Simulation summary

1. clean ($\bar{1}$11)-oriented slab of monoclinic ZrO$_{2}$, etch step HCl(g) → Cl (on 1 Zr) + H (on 1 O) (HCl splitting its H-Cl bond, starting over Zr and O), 1.33 nm² supercell: rev-vdW-DF2//r2SCAN+rVV10 (remark: not checked against measurements) E(product) − E(separated reactants) -1.81 eV
2. SiClCH3(a) → CH3(a) + SiCl(a) at the Si-terminated TaSi2(10-12) surface: optB88-vdW//rev-vdW-DF2 (remark: not checked against measurements) energy of reaction with all species adsorbed separately -0.20 eV
3. bare TiN(100) slab, reaction SiMe3(OMe) → C4H11OSi* + H* (by C-H scission, with the H going to the surface's N; SiMe3(OMe) = methoxytrimethylsilane), surface cell area 1.16 nm²: RPBE//r2SCAN+rVV10 (remark: not checked against measurements) reaction energy from the separated reactants to the adsorbed products 1.40 eV
4. reaction Al(C2H5)* + H* → Al* + C2H6* on Al-terminated θ-CuAl2(001): r2SCAN+rVV10//rev-vdW-DF2 (remark: this method puts whole depositions too far uphill) energy of reaction with all species adsorbed separately -0.41 eV
5. the reaction Al(N(CH3)2)2* + TaI5* → Al(N(CH3)2)2I* + TaI4* on Al-terminated Al3Ta(110): r2SCAN+rVV10//rev-vdW-DF2 (remark: this method puts whole depositions too far uphill) energy of reaction with all species adsorbed separately -1.79 eV
6. the reaction Mo(NH2)F4* → Mo(HF)(NH)F3* on Mo/N-terminated β-Mo2N(001): RPBE//rev-vdW-DF2 (remark: this method puts whole depositions too far uphill) energy of reaction with all species adsorbed separately 1.08 eV
7. amorphous Ta2O5 with 4.7 OH per nm², reaction [C6H6N]* + HfCl4 → Cl* + [C6H6N]HfCl3 at a full inhibitor layer of aniline (bound by aniline + OH* → C6H6N* + H2O; 3.9 per nm²), less one molecule per cell,, 1.27 nm² cell: HSE06-D3(BJ)//r2SCAN+rVV10 (remark: not checked against measurements; one patch of a glass that a learned potential made; the slab has a lower form) overall energy change of reaction from isolated reactants to isolated products 0.83 eV
8. CH3C(O)CHCHCHC(a) → CH3C(O)CHCCHC(a) + H(a) on the Ru(0001) facet: r2SCAN+rVV10//rev-vdW-DF2 (remark: not checked against measurements) energy of reaction with all species adsorbed separately -0.30 eV
9. a-Si$_{3}$N$_{4}$ with 4.3 NH$_{2}$/nm² and 4.3 NH/nm², reaction N-[C3H7Cl2Si]* + Ru(EtCp)2 → N-Ru(EtCp)* + [C3H7Cl2Si]EtCp (Ru(EtCp)2 = bis(ethylcyclopentadienyl)ruthenium) at a full inhibitor layer of trichloro(propyl)silane (bound by Si(nPr)Cl3 + H* → SiC3H7Cl2* + HCl; 2.6 per nm²), less one molecule per cell,, surface cell area 1.16 nm²: HSE06-D3(BJ)//r2SCAN+rVV10 (remark: not checked against measurements; its edge-sharing tetrahedra may be unusually reactive; one patch of a glass that a learned potential made; the separated products may be too high; the slab has a lower form) overall energy change of reaction from isolated reactants to isolated products 3.28 eV
10. reaction CCHCHCHCCH$_{2}$CH$_{2}$CO* + O* → CCHCHCHCCHCH$_{2}$CO* + OH* on the Rh(211) surface: optB88-vdW//rev-vdW-DF2 (remark: not checked against measurements) energy of reaction with all species adsorbed separately -0.50 eV
11. clean W(110), reaction [C4H11O3Si]H* + HfCl4 → [C4H11O3Si]HfCl3* + HCl at a full inhibitor layer of butyltrihydroxysilane (bound by Si(nBu)(OH)3 → SiC4H11O3* + ½ H2; 5.4 per nm²), surface cell area 1.48 nm²: rev-vdW-DF2//r2SCAN+rVV10 (remark: not checked against measurements; a product has no bond to the surface, and might desorb; the separated products may be too high) overall energy change of reaction from isolated reactants to isolated products 1.08 eV
12. conversion of Al(N(CH3)2)3 and TiI4 into Al(N(CH3)2)3I and TiI3 (all adsorbed) on the aluminum-terminated (110) face of Al3Ti: optB88-vdW//rev-vdW-DF2 (remark: this method puts whole depositions too far uphill) energy of reaction with all species adsorbed separately 0.29 eV
13. clean Mo(110), reaction C4H10N* → C4H8 + NH2* at a full inhibitor layer of butylamine (bound by BuNH2 → C4H10N* + ½ H2; 5.9 per nm²), surface cell area 1.54 nm²: rev-vdW-DF2//r2SCAN+rVV10 (remark: r2SCAN+rVV10 missed its lab check on layers' densities and losses) energy change of reaction, with the products still adsorbed 0.83 eV, reaction energy with products at infinite separation 1.44 eV, desorption energy of the gaseous by-product 0.61 eV
14. a-TiO$_{2}$, reaction Ti-O + NH3 → Ti-NH2 + H-O of one molecule with one Ti-O bond, lowest value found among bonds of this type: rev-vdW-DF2 on r2SCAN+rVV10 geometries (remark: the same calculation in r2SCAN+rVV10 missed its lab check on reaction energies; a learned potential made the glass; the search is unsure in glasses with a metal; the attacked bond doesn't fully break) reaction energy ΔE referenced to the isolated molecule and the bare glass, negative if favorable -0.15 eV
15. reaction Al(N(CH3)2)3* + Ti(N(CH3)2)2Cl2* → Al(N(CH3)2)3Cl* + Ti(N(CH3)2)2Cl* on Al-terminated γ-TiAl(110): rev-vdW-DF2 (remark: this method puts whole depositions too far uphill) energy of reaction with all species adsorbed separately 0.14 eV
16. SiHOC(CH$_{3}$)(CHC(CH$_{3}$)(O))* → acac* + SiH* on Co(0001), acac: acetylacetonate: optB88-vdW//rev-vdW-DF2 (remark: not checked against measurements) energy of reaction with all species adsorbed separately 0.19 eV
17. reaction Co(iPr-amd)* → Co* + iPr-amd* on Co/Si-terminated CoSi2(110), iPr-amd: N,N'-diisopropylacetamidinate: r2SCAN+rVV10//rev-vdW-DF2 (remark: this method puts whole depositions too far uphill) energy of reaction with all species adsorbed separately -0.41 eV
18. the reaction AlH(CH3)2* → Al(CH3)2* + H* on Al-terminated RuAl(100): RPBE//rev-vdW-DF2 (remark: this method puts whole depositions too far uphill) energy of reaction with all species adsorbed separately 0.76 eV
19. reaction Ru(chd)* → Ru(cyclo[CH2CHCHCHCHCH])* + H* on Ru/Si-terminated CsCl-type RuSi(110), chd: 1,3-cyclohexadiene: r2SCAN+rVV10//rev-vdW-DF2 (remark: this method puts whole depositions too far uphill) energy of reaction with all species adsorbed separately 0.08 eV
20. borophosphosilicate glass with three B and two P to 14 Si (modelled as Si28B6P4O75), reaction Si-O + H2O → Si-OH + H-O of one molecule with one Si-O bond, at one 1.66 Å bond picked for a low transition state, with the attacked Si bonded to 4 O, and the leaving O to 1 P and 1 Si at an angle of 123° to the bond: PBE0-D3(BJ) on r2SCAN+rVV10 geometries (remark: the same calculation in r2SCAN+rVV10 missed its lab check on reaction energies; the glass is a bond-switching model; other bonds change too; the molecule splits at another bond first) reaction energy ΔE referenced to the isolated molecule and the bare glass, negative if favorable -0.33 eV
21. SiFCH3(a) → SiCH3(a) + F(a) on the Ir(111) facet: optB88-vdW//rev-vdW-DF2 (remark: not checked against measurements) energy of reaction with all species adsorbed separately 1.10 eV
22. 2×1 reconstruction of the Si$_{0.5}$Ge$_{0.5}$ (100) surface terminated with one hydrogen per dimerized atom, reaction Ge-H* + BCl3 → Ge-Cl* + BHCl2, surface cell area 1.22 nm²: optB88-vdW//r2SCAN+rVV10 (remark: not checked against measurements; one random arrangement of the alloy) reaction energy from the separated reactants to the adsorbed products -0.49 eV, overall energy change of reaction from isolated reactants to isolated products -0.17 eV, desorption energy of the gaseous by-product 0.32 eV
23. a-MgSiO$_{3}$, reaction Mg-O + H2O → Mg-OH + H-O of one molecule with one Mg-O bond, at one 1.97 Å bond picked for a low transition state and for a low product, with the attacked Mg bonded to 4 O, and the leaving O to 1 Si and 2 Mg at angles of 91° and 141° to the bond: PBE0-D3(BJ) on r2SCAN+rVV10 geometries (remark: the same calculation in r2SCAN+rVV10 missed its lab check on reaction energies; a learned potential made the glass; other bonds change too; the search is unsure in glasses with a metal; the attacked bond doesn't fully break) reaction energy ΔE referenced to the isolated molecule and the bare glass, negative if favorable -1.13 eV
24. the reaction Ta(NH3)F2* → Ta(NH3)F* + F* on N-terminated ε-TaN(10-11): optB88-vdW//rev-vdW-DF2 (remark: this method puts whole depositions too far uphill) energy of reaction with all species adsorbed separately -0.20 eV